Calculated properties

GGA-PBEsol gives a sheet of AlI3 (+3% biaxial strain in its plane) an EA of 3.9 eV.
HSE06@PBE gives a two-dimensional crystal of ordered In0.5Ga0.5S (isotropic in-plane strain of -3%) (remark: doubtful) an EA of 3.9 eV.
r²SCAN predicts that a sheet of WTe2 has an EA of 3.5 eV.
PBE+D3 gives a two-dimensional crystal of ordered Mg0.5Hg0.5Cl2 an EA of 4.8 eV.
LDA gives a two-dimensional crystal of ordered AlTe0.5Se0.5 an EA of 3.9 eV.
GGA-PBEsol gives a sheet of Mo3WS8 (+3.2% biaxial strain in its plane) an EA of 4.7 eV.
GGA-PBE predicts that a two-dimensional crystal of GeO2 has an EA of 5.4 eV.
revPBE predicts that a two-dimensional crystal of PtSe4Sn (isotropic in-plane strain of +0.5%) has an EA of 4.5 eV.
GGA-PBEsol predicts that a two-dimensional crystal of MoSe2 (uniaxial strain of +2.4% in the sheet plane, transverse to the shortest primitive vector, no Poisson relaxation) has an EA of 4.0 eV.
GGA-PBEsol predicts that a sheet of InTe (+2% biaxial strain in its plane) has an EA of 4.1 eV.
HSE06 gives a sheet of MoS2 (+3% uniaxial strain along a shortest lattice vector) an EA of 4.4 eV.
GGA-PBE predicts that a two-dimensional crystal of Cl6CrV (uniaxially strained in-plane by -0.5%, normal to a shortest lattice vector) has an EA of 5.9 eV.
PBE+D3(BJ) predicts that a two-dimensional crystal of ClInO (isotropic in-plane strain of +1.2%) has an EA of 5.3 eV.
HSE03 predicts that a two-dimensional crystal of PtSSe (remark: doubtful) has an EA of 4.7 eV.
r²SCAN gives a two-dimensional crystal of ordered W0.25Mo0.75O3 (uniaxial strain of +2% in the sheet plane, transverse to the shortest primitive vector, no Poisson relaxation) (remark: doubtful) an EA of 8.0 eV.
HSE03 predicts that a sheet of InSbSeTe2 (remark: doubtful: the step to a band edge, which was taken from another method's bands, may not hold here) has an EA of 4.2 eV.
HSEsol predicts that a sheet of SnO (+4.8% uniaxial strain along a shortest lattice vector) has an EA of 2.2 eV.
GGA-PBE gives a sheet of HfTiS4 an EA of 5.6 eV.
GGA-PBEsol gives a two-dimensional crystal of BiGeInTe4 (-1.2% uniaxial strain along the shortest lattice vector) (remark: doubtful: the cells may differ in a second way, such as a distortion that only some of them made, so their differences needn't come from the stated change) an EA of 5.2 eV.
SCAN predicts that a sheet of SnSe2 has an EA of 5.2 eV.
rSCAN gives a sheet of Ge2TeSe (-1% uniaxial strain along a shortest lattice vector) (remark: doubtful) an EA of 3.5 eV.
r2SCAN+rVV10 gives a sheet of SnSe an EA of 3.3 eV.
r2SCAN+SOC gives a two-dimensional crystal of GaSbSe3 (remark: doubtful) an EA of 4.4 eV.
r²SCAN predicts that a two-dimensional crystal of BrClCo (isotropic in-plane strain of +1.5%) has an EA of 5.3 eV.
GGA-PBE predicts that a sheet of InSe (+1.2% biaxial strain in its plane) has an EA of 4.6 eV.
GGA-PBE gives a two-dimensional crystal of ordered W0.5Mo0.5O3 (isotropic in-plane strain of +1.6%) (remark: doubtful) an EA of 6.7 eV.
r²SCAN predicts that a sheet of Hf2S3Se has an EA of 5.1 eV.
RPBE gives a sheet of GeSe an EA of 3.1 eV.
GGA-PBEsol predicts that a sheet of Mo3Se2S4 has an EA of 4.2 eV.
LDA gives a sheet of ZrSSe an EA of 5.4 eV.
PBE+D4 predicts that a sheet of Bi2Te3 has an EA of 4.4 eV.
r²SCAN gives a two-dimensional crystal of CaH2O2 (isotropic in-plane strain of +3%) an EA of 0.8 eV.